DFT results

Within ωB97M-V//ωB97X-D3(BJ), the gas-phase electron-impact dissociative ionization PtCl₂ + e⁻ → Cl⁺ + PtCl + 2e⁻ (remark: not checked against measurements) is found to have a 0 K thermochemical threshold energy of 16.32 eV. tantalum nitride (TaN) (Fm-3m) (in tension along [111], other stresses relaxed) was studied in r2SCAN meta-GGA (remark: in r2SCAN the structure is unstable, or nearly so, even before it's strained), where its E (small strain) equals 130 GPa. Within HSE06 on r2SCAN geometries, an O atom (bonded to 2 In and 1 Ga; 1.81 Å from the defect) at interstitial H (charge +1; as a hydroxyl; nearest metals Ga at 2.4 Å, Ga at 2.6 Å, Zn at 2.7 Å, Zn at 2.9 Å and In at 3.2 Å) in a-InGaZnO₄ (low density, 4.75 g/cc) (remark: such values missed their lab check; a learned potential made the glass; the sign means little, as η is near 1) is found to have a C_Q (e²qQ/h) of ¹⁷O of 2.93 MHz. Ru(0001) with adsorbed CH₃CNHC was studied in rev-vdW-DF2, where its net Bader charge of the adsorbate equals -0.62 e, its adsorption-induced work function change at a coverage of one adsorbate per 1.02 nm² equals -0.91 eV and its highest-frequency harmonic mode of the adsorbate equals 3294 cm^-1. wz-GaN with a cation-site Lu concentration of 16.7% ((0001) film at -3% biaxial strain, one quasi-random Ga40Lu8N48 cell) was studied in r2SCAN meta-GGA (remark: the same calculation in r2SCAN+rVV10 missed its lab check), where its ion-clamped dielectric constant perpendicular to c equals 5.50 and its optical dielectric constant along the c-axis equals 5.80. Within r2SCAN+rVV10, tricarbonyl(trimethylenemethane)ruthenium adsorbed on a full inhibitor layer of acetic acid (bound by AcOH + OH* → C2H3O2* + H2O; 4.5 per nm²), less one molecule per cell, on hydroxylated m-ZrO₂(-111), bridging OH coverage 4.5 nm⁻² (1.33 nm² cell) is found to have a closest approach of the molecule's C to any surface Zr atom of 3.17 Å, a z-position of the precursor Ru relative to the top heavy atom of the undisturbed layer of 1.1 Å and an adsorbate net charge from Bader analysis of -0.01 e. Within optB88-vdW//r2SCAN+rVV10, MoCl5 adsorbed on a full inhibitor layer of trimethoxy(propyl)silane (bound by Si(nPr)(OMe)3 + H* → SiC5H13O2* + CH4O; 2.8 per nm²), less one molecule per cell, on amorphous SiO2 with 4.1 OH per nm² (1.45 nm² cell) (remark: not checked against measurements; one patch of a glass that a learned potential made; the slab has a lower form) is found to have a molecular E_ads, negative for exothermic adsorption of -1.34 eV. gaseous c-C4F8O (name: octafluorotetrahydrofuran) was studied in B2GP-PLYP-D3(BJ)//ωB97X-D3(BJ), where its ionisation energy (vertical) equals 12.74 eV and its adiabatic ionization energy (AIE) equals 11.86 eV. Within ωB97M-V//ωB97X-D3(BJ), the gas-phase ion-pair formation e⁻ + Si(SiMe3)F2 → Si(SiMe3)F⁺ + F⁻ + e⁻ (remark: not checked against measurements) is found to have a 0 K thermochemical threshold energy of 9.40 eV. Within DD-PBE0, oxygen interstitial (O_i) in amorphous In-Ga oxide with In:Ga = 1:5 (at a site where it rests at charge 0 as a peroxide ion, with O bonded to Ga at 1.85 Å, Ga at 2.34 Å, and O bonded to Ga at 1.96 Å, In at 2.18 Å, Fermi level at the conduction band minimum, against ½O2) (remark: a learned potential made the glass; not checked against measurements, and a related check on crystals missed; one site in one model; includes a lasting rearrangement of the glass) is found to have an energy required to form the defect in charge state -2 of -2.91 eV. (La,Y):ZrO₂, tetragonal P42/nmc, 3.12% La plus 3.12% Y cation-site substitution with compensating vacancies on 1.56% of O sites (stress-free, one quasi-random Zr30LaYO63 cell) was studied in r2SCAN+rVV10, where its mean Born dynamical charge of La equals 4.24 e, its mean Born dynamical charge of Zr equals 5.42 e, its mean Born dynamical charge of Y equals 4.02 e and its mean Born dynamical charge of O equals -2.71 e. The reaction Al-O + H2 → Al-H + H-O of one molecule with one Al-O bond in Al₂O₃ in the amorphous state (at one 1.79 Å bond picked as typical, with the attacked Al bonded to 5 O, and the leaving O to 3 Al at angles of 121° and 129° to the bond) was studied in r2SCAN on r2SCAN+rVV10 geometries (remark: barely checked against measurements; a learned potential made the glass; probably about 0.2 eV too low, to judge by coupled cluster on molecules; the search is unsure in glasses with a metal; includes the molecule's move from another atom, where it may react more easily; the attacked bond doesn't fully break; a higher saddle may lie on the way), where its barrier to reaction from the molecule's energetically most favourable state beside the bond equals 1.65 eV. the aqueous cleavage of the V-O bond of VO(OH)2-OVO(OH)2 (a cluster model of V2O5) by H2O2 (keeping its O-O bond) (3 further explicit waters, etchant at 1 mol/L, a path on which the metal first binds the new group) was studied in r2SCAN-D4/SMD//B3LYP-D4 (remark: this method missed its lab check; in ωB97M-V/SMD it lies below a neighboring minimum, so is no barrier from that side; includes the metal's uptake of water; the metal may hold too few waters; forms with a further bridge, which can be much lower, were left out), where its free energy of the hydrogen-transfer transition state TS2 with respect to the isolated reactants at 25 °C equals 19.0 kJ/mol. A gallium-on-nitrogen antisite defect (Ga_N) in alpha-gallium nitride (charge +1, spin 3/2, about C3v symmetry) was studied in HSE06 hybrid DFT, where its total spin population on the Ga atoms equals 2.00 electrons and its total spin population on the N atoms equals 1.01 electrons. Within transition-state theory on rev-vdW-DF2//r2SCAN+rVV10, butanethiol adsorbed on F-terminated amorphous HfO₂ (6.7 F nm⁻²) (1.19 nm² cell) (remark: not checked against measurements; includes a rearrangement of the surface; one patch of a glass that a learned potential made; the slab has a lower form) is found to have a k_B T² d ln k_des/dT for molecular desorption at 250 °C of 1.05 eV, a decadic logarithm of the molecular desorption rate constant in s⁻¹ at 150 °C of 5.4, a decadic logarithm of the molecular desorption rate constant in s⁻¹ at 250 °C of 7.9, a decadic logarithm of the molecular desorption rate constant in s⁻¹ at 350 °C of 9.5 and a decadic logarithm of the molecular desorption rate constant in s⁻¹ at 450 °C of 10.6. Within ωB97M-V/C-PCM//B3LYP-D4, the aqueous cleavage of the Si-O bond of Si(C3H7)(OH)2-OSiH3 (a cluster model of a low-k film or a silane's monolayer) by HF with H3O⁺ (3 further explicit waters, etchant at 1 mol/L, its parts already together, associative path) (remark: this method missed its lab check; in ωB97M-V/SMD it lies below a neighboring minimum, so is no barrier from that side) is found to have a free energy of the third transition state (Si-O bond breaking) with respect to the isolated reactants at 25 °C of 46.9 kJ/mol.